DFT results

| compound | space group | case | method | remark | substitution energy [eV] |
|---|---|---|---|---|---|
| Sc3InS | No. 166 | point defect Ge_{In}, 1 in 7 | r2SCAN | - | 0.5 |
| Al4As3Sb | No. 8 | point defect Cd_{Al} (site 3 of 6), 1 in 24 | PBEsol | doubtful | 1.0 |
| Hf5Si3 | No. 193 | point defect W_{Si}, 1 in 12 | HSE06 | - | 3.5 |
| Mg2La3In | No. 12 | point defect Ge_{In}, 1 in 4 | HSE06 | - | -0.4 |
| LiRhF6 | R-3 | Fe substituting for Rh, 1 in 4 | vdW-DF | doubtful: it includes the strain energy of another functional's geometry | -2.3 |
| TaWS2Se2 | No. 160 | point defect Te_{Se} (next to 3 W), 1 in 8 | PET-MAD-S 1.6 (machine-learned potential) | doubtful: it includes the strain energy of another functional's geometry | 0.9 |
| Mg2Zn5S7 | R3m | Ag substituting for Mg (site 2 of 2), 1 in 6 | PET-OMAD-S+D3(BJ) (machine-learned potential) | - | 3.4 |
| Zr3TiS8 | - | point defect As_{S} (next to 1 Ti and 2 Zr) in a sheet, 1 in 24 | r2SCAN | doubtful | 2.9 |
| diamond cubic Si | Fd-3m | Ru substituting for Si, 1 in 54 | LDA | doubtful | 1.3 |
| MgAg2TiS4 | No. 82 | point defect As_{S}, 1 in 16 | SevenNet-0 (machine-learned potential) | - | 1.7 |
| gold | - | point defect Nb_{Au}, 1 in 27 | MACE-MPA-0 (machine-learned potential) | - | 0.1 |
| Zr5Pb3As | No. 193 | point defect Sb_{As}, 1 in 4 | TM | doubtful: it includes the strain energy of another functional's geometry | 1.4 |